According to MACE-MPA-0 (machine-learned potential), AuInTe2 (P3m1) has an elastic stiffness coefficient c11 of 68.50 GPa, an elastic stiffness coefficient c12 of 44.10 GPa, an elastic stiffness coefficient c13 of 9.95 GPa, an elastic stiffness coefficient c33 of 30.49 GPa and an elastic stiffness coefficient c44 of -1.43 GPa.